Calculated properties

* ScOsSi3 (Cmmm), gap: HSE06, wavelength: 365, period: 100, width: 30, height: 150: Meep, on r²SCAN wire-grid extinction ratio (ER) at λ = 365 nm 26.5 dB, transmission of the wire grid at 365 nm 66 %
* cubic Ti$_4$Ru$_7$As$_6$ (Im$\bar{3}$m, #229): Meep, on r²SCAN wire-grid extinction ratio (ER) at λ = 365 nm 37.7 dB, transmission of the wire grid at 365 nm 65 %
* tetragonal SnGe$_6$Si (I$\bar{4}$2m, #121), gap: own, wavelength: 365, period: 100, width: 30, height: 150: Meep, on r²SCAN wire-grid extinction ratio (ER) at λ = 365 nm 55.6 dB, transmission of the wire grid at 365 nm 56 %
* monoclinic CdSb$_2$Se$_2$S$_2$ (C2/m, #12): Meep, on r²SCAN+D4 with the gap of HSE06 wire-grid extinction ratio (ER) at λ = 365 nm 38.8 dB, transmission of the wire grid at 365 nm 58 %
* monoclinic Ca$_6$Al$_4$Sb$_7$As (Pm, #6): Meep, on r²SCAN with the gap of HSE06 wire-grid extinction ratio (ER) at λ = 365 nm 62.3 dB, transmission of the wire grid at 365 nm 57 %
* orthorhombic RuSbAs (Pmn2$_1$, #31): Meep, on r²SCAN+rVV10 with the gap of HSE06 wire-grid extinction ratio (ER) at λ = 365 nm 50.6 dB, transmission of the wire grid at 365 nm 48 %
* Ag5In2O6 (P-31m): Meep, on r²SCAN wire-grid extinction ratio (ER) at λ = 365 nm 8.0 dB, transmission of the wire grid at 365 nm 79 %
* Bi2SnS4 (Pnma): Meep, on r²SCAN with the gap of HSE06 wire-grid extinction ratio (ER) at λ = 365 nm 48.5 dB, transmission of the wire grid at 365 nm 56 %
* cubic Sc$_2$RuAl (Fm$\bar{3}$m, #225): Meep, on r²SCAN wire-grid extinction ratio (ER) at λ = 365 nm 39.6 dB, transmission of the wire grid at 365 nm 63 %
* monoclinic ScHf$_2$Ir$_2$PtSnBiTe (Cm, #8): Meep, on r²SCAN with the gap of HSE06 wire-grid extinction ratio (ER) at λ = 365 nm 63.3 dB, transmission of the wire grid at 365 nm 57 %
* tetragonal CaLa$_4$N$_4$ (I4/m, #87): Meep, on r²SCAN wire-grid extinction ratio (ER) at λ = 365 nm 13.8 dB, transmission of the wire grid at 365 nm 70 %
* hexagonal W$_2$OsN (P$\bar{6}$m2, #187): Meep, on r²SCAN wire-grid extinction ratio (ER) at λ = 365 nm 38.9 dB, transmission of the wire grid at 365 nm 65 %